Task: estimate the HSE06 on r2SCAN geometries result for an In atom (bonded to 6 O; 3.59 Å from the defect) at an O vacancy holding one H (charge +1; as H on metal; the missing O was bonded to 4 In; nearest metals In at 1.9 Å, In at 2.2 Å, In at 2.2 Å, In at 2.7 Å and In at 3.4 Å) in non-crystalline In2O3 (remark: such values missed their lab check, which had only other elements; a learned potential made the glass; the sign means little, as η is near 1).
Answer: quadrupole coupling C_Q of ¹¹⁵In 136 MHz

Task: estimate the TASK result for oxygen vacancy near the a-Al2O3/a-SiO2 interface (depth in a-Al2O3 = 5.2 Å, relative to interface 1) (remark: one site in one model; a metastable level in HSE06; includes a wider rearrangement of the stack; the same calculation in HSE06 missed its lab check).
Answer: transition level above valence band of amorphous Al2O3 (+1/0) 3.50 eV

Task: estimate the optB88-vdW//rev-vdW-DF2 result for C adatom on Ni-terminated δ-Ni2Si(100) (b < a < c setting) with 5.7 CO nm⁻² preadsorbed (simulation cell of 1.05 nm² in the surface plane) (remark: the same calculation in rev-vdW-DF2 missed its lab check on clean surfaces).
Answer: formation energy (against CH4(g) and H2(g)) 2.97 eV and change in adsorption energy from the clean surface (positive if weaker) 0.39 eV

Q: What does PBEsol give for randomly placed Si atoms on Zr sites in ZrSi2 (Cmcm) (11.8 per 100 lattice sites, or 35% of the Zr sites) (remark: the lattice partly rebuilt itself on relaxing; not fully relaxed)?
A: The typical distance from Zr to the nearest Zr is 3.55 Å, the typical distance from Zr to the nearest Si is 2.68 Å and the typical distance from Si to the nearest Si is 2.41 Å.

Q: What does PBEsol on r2SCAN+rVV10 geometries give for perovskite-phase SrTiO3 with Ba occupying 4 of the Sr sites in 8 formula units (one quasi-random cell, (110) film clamped to the lattice of SrRuO3, space group Ama2, pseudocubic axes a ≤ b) (remark: not checked against measurements; functionals give different space groups; for one orientation of the dopants)?
A: The mean Born effective charge of Ti along a is 6.65 e, the mean Born effective charge of Ti along b is 6.65 e, the mean Born effective charge of Ti along c is 7.16 e, the mean Born effective charge of O along a is -3.11 e, the mean Born effective charge of O along b is -3.11 e and the mean Born effective charge of O along c is -3.27 e.

Task: estimate the HSE06 ΔSCF result for a Si atom (bonded to 3 Si at 2.35 to 2.46 Å; 2.4 Å from the defect's centre; 2.5 Å into the Si from the interface) at a Si vacancy with added 2 H (charge 0; 3.4 Å into the Si from the interface) in a stack of SiO2 on Si(001) (model 3) (remark: atoms' shifts narrowly missed their lab check; one small model of the interface; the frozen core made Si's shifts 12% too large in test molecules).
Answer: core-level Si 2p binding-energy shift (relative to the same atom without the defect) 0.15 eV

Task: estimate the RPBE//rev-vdW-DF2 result for SiH3N(CH3)2(ads) → SiH2N(CH3)2(ads) + H(ads) over Cl-precovered (7.2 per nm²) Ru/Si-terminated RuSi(110) of the CsCl type (simulation cell of 0.97 nm² in the surface plane) (remark: the barrier may be too high, as the path starts above the reactants' lowest state; the surface itself rearranges; the layer rearranges into a higher form than its reference, and a lower one may exist).
Answer: energy of the transition state relative to the gas-phase reactant 0.85 eV and energy of the transition state less that on the clean surface, both relative to the gas 1.57 eV

Task: estimate the r2SCAN+rVV10 result for a shorted capacitor of wurtzite Al0.67Sc0.33N (0001) between Mo(110) electrodes (8 cation planes thick, ordered alloy with zigzag chains of the rarer cation, bcc Mo strained to fit the film, abrupt single-domain model, with 1/3 H added for each outermost cation at its top interface, polarized away from the top interface, planes counted from the interface that the polarization points away from) (remark: not checked against measurements).
Answer: out-of-plane polar cation-anion offset in cation plane 1 0.54 Å, out-of-plane polar cation-anion offset in cation plane 2 0.51 Å, out-of-plane polar cation-anion offset in cation plane 3 0.51 Å, out-of-plane polar cation-anion offset in cation plane 4 0.52 Å, out-of-plane polar cation-anion offset in cation plane 5 0.52 Å and out-of-plane polar cation-anion offset in cation plane 6 0.52 Å

Task: estimate the RPBE-D3//r2SCAN+rVV10 result for GeH4 on hydroxylated wurtzite ZnO(0001) (5.6 bridging OH/nm²) (adsorbed as the whole molecule, 0.92 per square nanometre) (remark: not checked against measurements; the slab has an unscreened polarization field).
Answer: adsorption energy (negative if bound) -0.44 eV

Task: estimate the LC-ωPBE result for Si dangling bond (Ge, O, Si back bonds) near the interface in HfO2/SiO2/Si0.5Ge0.5(001) strained to match Si (0.4 Å into the Si0.5Ge0.5 from interface 4, the lower (001) face of Si0.5Ge0.5 against SiO2, total charge 0, reaction: among the atoms of Si• + HF, a step that breaks Hf-F and forms Si-F) (remark: one path at one site in one model; the reactants have a lower arrangement; the products have a lower arrangement; not checked against measurements).
Answer: reaction energy (final less initial state) 0.78 eV

Task: estimate the ωB97M-V/SMD//B3LYP-D4 result for Ge-H scission in the germanium cluster model GeH2(GeH3)-H by H2O, assisted by H3PO4, in water (direct mechanism with no adduct intermediate, 3 additional explicit waters, etchant concentration 1 mol/L) (remark: this method missed its lab check; ωB97M-V's barriers for Ge and SiGe are far above those from measured etch rates).
Answer: Gibbs energy barrier at 25 °C (largest rise from the reactants or any minimum reached first) 155.5 kJ/mol, log10 of the Eyring rate per bond in s⁻¹ (25 °C, 1 mol/L of etchant) -14.4 and log10 of the second-order Eyring rate constant per bond in L mol⁻¹ s⁻¹ (25 °C, dilute limit) -14.4

Task: estimate the HSE06-D3(BJ)//r2SCAN+rVV10 result for the ligand transfer F* + SiCl2(CH3)2 → Cl* + SiFCl(CH3)2, which hands Cl to a top Ga atom (originally bonded to 3 F and 2 O) on fluorine-passivated β-Ga2O3(010) with 11.6 fluorine atoms per nm² (lateral cell area of 1.37 nm²) (remark: not checked against measurements; the surface is metastable, as it has a lower form).
Answer: adsorption energy before reaction (negative if bound) -0.91 eV and reaction energy (from the separated reactants to the adsorbed products, before desorption) -1.20 eV

Task: estimate the LC-ωPBE-D3(BJ)/SMD//B3LYP-D4 with no outer waters result for the aqueous conversion of [Co(C2H7NO)2(H2O)2]³⁺ (octahedral, singlet, ligand bound by 2 alcohol OH and 2 amine N, protonated at coordinated alcohol O ×2) to [Co(C2H7NO)2(H2O)4]³⁺ (octahedral, singlet, ligand bound by 2 amine N, protonated at alcohol O ×2) (balanced by liquid water; ligand, in any protonation state: ethanolamine) (remark: not checked against measurements).
Answer: standard Gibbs energy change at 25 °C 50.1 kJ/mol

Q: What does PBEsol ΔSCF on r2SCAN+rVV10 geometries give for an O atom (in a molecule with no bond to the surface; bonded to H and C; donating an H bond to O) of intact adsorbed tBuCOOH on α-cristobalite SiO2(101) with 2.4 OSiMe3 and 2.4 OH per nm² (coverage 0.61 per nm²) (remark: not checked against measurements; one of several forms of this termination; at best metastable, as a reacted form is lower)?
A: The core-level O 1s binding-energy shift (relative to O bonded to H and C in gaseous tBuCOOH) is -1.42 eV.

Task: estimate the ωB97M-V/SMD//B3LYP-D4 result for HF2⁻-induced splitting of Si(OH)3-Ge(SiH3)3 (SiGe model cluster) at its Si–Ge bond under aqueous conditions (3 extra explicit H2O, [etchant] = 1 M, associative pathway) (remark: this method missed its lab check; ωB97M-V's barriers for Ge and SiGe are far above those from measured etch rates).
Answer: gas-phase electronic part of the Gibbs energy barrier at 25 °C -108.7 kJ/mol, continuum solvation part of the Gibbs energy barrier at 25 °C 86.7 kJ/mol, zero-point part of the Gibbs energy barrier at 25 °C 10.6 kJ/mol, thermal enthalpy part of the Gibbs energy barrier at 25 °C -3.8 kJ/mol and entropic (-TΔS) part of the Gibbs energy barrier at 25 °C 62.8 kJ/mol

Task: estimate the transition-state theory with Eckart tunneling on r2SCAN-D4//ωB97X-D3(BJ) result for the gas-phase protolysis WBr5 + CH3CH(CH3)OH → W(CH3CH(CH3)O)Br4 + HBr (remark: the same calculation in ωB97M-V missed its lab check on rates; overstated, as the saddle lies below the reactants; strong spin-orbit coupling is left out).
Answer: log10 of the rate constant in cm³ molecule⁻¹ s⁻¹ (100 °C, high-pressure limit) -13.1, log10 of the rate constant in cm³ molecule⁻¹ s⁻¹ (200 °C, high-pressure limit) -13.8, log10 of the rate constant in cm³ molecule⁻¹ s⁻¹ (300 °C, high-pressure limit) -14.1 and log10 of the rate constant in cm³ molecule⁻¹ s⁻¹ (400 °C, high-pressure limit) -14.4

Q: What does r2SCAN+rVV10 give for one adsorbed rhodium atom at a step with a triangular microfacet (B type) on the (111) surface of gold (remark: this method missed its lab check on barriers; the adatom is metastable, as it's lower once it enters or rearranges the surface; functionals disagree on its spin)?
A: The hopping barrier on the upper terrace is 0.114 eV, the hopping barrier along the step's foot is 0.490 eV, the barrier for descending the step by a hop, from its upper edge is 0.548 eV, the Ehrlich-Schwoebel barrier by a hop (descent saddle less terrace saddle) is 0.375 eV, the barrier for descending the step by exchange, from its upper edge is 0.061 eV and the Ehrlich-Schwoebel barrier by exchange (descent saddle less terrace saddle) is -0.113 eV.

Q: What does PBE0-D3(BJ)/SMD//B3LYP-D4 give for NH4⁺-assisted Ge–Si cleavage by aqueous HF2⁻ in the GeH(OH)2-SiH3 model of SiGe (3 extra explicit H2O, [preassociated etchant] = 1 M, associative alternative to the lowest-energy path found) (remark: this method missed its lab check; rough, as a constrained structure stands in for a saddle; ωB97M-V's barriers for Ge and SiGe are far above those from measured etch rates)?
A: The Gibbs energy barrier at 25 °C (largest rise from the reactants or any minimum reached first) is 151.2 kJ/mol.

Q: What does r2SCAN on r2SCAN+rVV10 geometries give for a C atom (in C12H10Co2O6; bonded to 3 C and Co) of reacted dicobalt hexacarbonyl tert-butylacetylene (rearranged) on bare monoclinic HfO2(-111) (coverage 0.76 per nm²) (remark: other products may be lower; less sure, as electrons probably drifted into a level that the hole pulls down)?
A: The Bader charge of C (with the core hole, counting its charge) is -1.16 e and the adsorbate's gain of Bader electrons with the core hole (which overstates the charge transfer) is 0.18.

Q: What does r2SCAN give for interstitial Al in wurtzite AlN (P63mc) (net spin 0 μB at charge +1 and 1 μB at charge 0) (remark: such barriers missed their lab check, and real ones can be far lower)?
A: The classical capture barrier from the configuration-coordinate curves (electron capture at charge +1) is 0.07 eV.

Q: What does RPBE give for Mn diffusion along the coincidence interface of Rh(111) with Al-terminated α-Al2O3(0001) (matched at 3:1 surface cells, rotated by 30°, Al2O3 strained by -2.2% and -2.2%) (remark: the same calculation in r2SCAN missed its lab check; an idealized interface; the cell's two interfaces act on each other across the thin layer)?
A: The migration barrier of the pair of substitutional Mn and a vacancy on Rh sites (along [-101]) is 1.49 eV, the migration barrier of the pair of substitutional Mn and a vacancy on Rh sites (along [1-21]) is 1.49 eV, the migration barrier of the Mn interstitial or interstitialcy (along [-101]) is 1.34 eV and the migration barrier of the Mn interstitial or interstitialcy (along [1-21]) is 1.34 eV.

Q: What does r2SCAN give for BaZrO3 (Pm-3m) (cubic perovskite, uniaxial tension along [111], lateral stresses relaxed) (remark: past the first instability in r2SCAN)?
A: The strain energy (at 22.5% tensile strain) is 410.1 meV/atom, the strain energy (at 25% tensile strain) is 492.5 meV/atom, the strain energy (at 27.5% tensile strain) is 579.8 meV/atom, the strain energy (at 30% tensile strain) is 671.6 meV/atom, the strain energy (at 32.5% tensile strain) is 767.5 meV/atom and the strain energy (at 35% tensile strain) is 866.9 meV/atom.

Task: estimate the RPBE result for diffusion of Ga along the (11-21)[1-100] symmetric tilt GB in hcp Ru (remark: the same calculation in r2SCAN missed its lab check).
Answer: segregation energy from its most stable site in bulk Ru (negative if bound) -0.57 eV

Q: What does r2SCAN+rVV10//rev-vdW-DF2 give for BH2OC(CF3)(CHC(CF3)(O))(ads) → BHOC(CF3)(CHC(CF3)(O))(ads) + H(ads) on Ir(100) (remark: the same calculation in rev-vdW-DF2 missed its lab check; a lower, chelated state may have been missed)?
A: The activation barrier from the adsorbed reactant is 0.00 eV.

Task: estimate the LAK on r2SCAN geometries result for an O atom (bonded to 1 In and 3 Zn; to 2 In and 3 Zn without the defect; 2.86 Å from the defect) at an O vacancy holding one H (charge -1; as H on metal; the missing O was bonded to 4 Zn; nearest metals Zn at 1.7 Å, Zn at 1.8 Å, Zn at 1.9 Å, Zn at 2.1 Å and Zn at 3.2 Å) in amorphous oxide of In and Zn in the atomic ratio 1:5 (remark: such values missed their lab check; a learned potential made the glass; it may ionize in a larger cell; metals trap two of the electrons, and in HSE06 such forms are almost never as stable as charge +1).
Answer: quadrupole coupling C_Q of ¹⁷O -1.84 MHz

Q: What does RPBE//rev-vdW-DF2 give for Al(CH3)2Cl adsorbed on Al-terminated θ-CuAl2(001) precovered with 1.1 iPr-amd per nm² (1.83 nm² cell, iPr-amd: N,N'-diisopropylacetamidinate) (remark: the same calculation in rev-vdW-DF2 missed its lab check on clean surfaces)?
A: The adsorption energy (negative if bound) is -0.13 eV.

Task: estimate the LAK on r2SCAN geometries result for an O atom (bonded to 2 Ga and 1 Zn at 1.83 to 2.04 Å) in a-InGaZnO (In:Ga:Zn = 3:2:1) (undefected host, quenched structure no. 7) (remark: such values missed their lab check; a learned potential made the glass).
Answer: quadrupole coupling C_Q of ¹⁷O 5.25 MHz

Q: What does HSE06 give for N on O's site near the interface of amorphous Al2O3 on amorphous InGa3Zn2O8 (0.2 Å into the amorphous InGa3Zn2O8 from interface 1, at a site bonded to 1 Al + 1 Ga + 1 Zn) (remark: one site in one model)?
A: The net spin moment (charge state +1) is 0.00 μB, the length of the N atom's shortest bond, to O (charge state +1) is 1.537 Å and the intrinsic atomic orbital (IAO) charge of the N atom (charge state +1) is -0.75 e.

Task: estimate the LAK on r2SCAN geometries result for a Ga atom (with a share of the trapped electrons; neighbours O at 1.88, 1.89 and 1.92 Å; nearest metal Ga at 2.60 Å; 1.68 Å from the defect) at an O vacancy with one H 3.7 Å away (charge -1; as H on metal; the missing O was bonded to 1 In, 1 Ga and 2 Zn; the metals nearest to the vacant site are Ga at 1.2 Å, Ga at 1.7 Å, Ga at 2.8 Å, Zn at 3.0 Å and In at 3.3 Å) in amorphous InGaZnO4 (cooled at 3 K/ps) (remark: such values missed their lab check; a learned potential made the glass; it may ionize in a larger cell; metals trap two of the electrons, and in HSE06 such forms are almost never as stable as charge +1).
Answer: quadrupole coupling C_Q of ⁷¹Ga -21.1 MHz and field-gradient asymmetry η 0.48

Task: estimate the HSE06 result for a silicon-on-phosphorus substitution in GaAl3P4 (P-43m) (ordered alloy) (remark: not checked against measurements).
Answer: highest stable charge 1 e and lowest stable charge -1 e

Q: What does r2SCAN give for polar orthorhombic HfO2 (space group Pca2_1) with 6.25% of the cations replaced by La and 3.12% of the anions replaced by H (zero stress, single Hf30La2O62H2 SQS cell, homogeneous polarization switching with polar and spacer layers interchanged) (remark: not checked against measurements)?
A: The switching barrier is 68.4 meV per formula unit, the energy of the reversed state relative to the start, with the dopants left in place is 34.6 meV per formula unit and the spontaneous polarization (half the charge switched along c) is 48.0 μC/cm².

Q: What does rev-vdW-DF2 give for Pt(cyclo[CCHCHCHCH]) adsorbed at the (111) face of Pt (remark: an adsorbate's ring lies on the surface, and has nearly left its metal)?
A: The net Bader charge on the adsorbate is 0.09 e, the work function change on adsorption (one adsorbate per 1.29 nm²) is -0.89 eV and the highest harmonic wavenumber of the adsorbate is 3106 cm-1.